According to LDA, Ti2TaSn [P4_2/mmc, No. 131] (under biaxial strain of +2% in the (001) plane) has a density of states within about 0.2 eV of the Fermi energy of 1.696 states/eV per atom.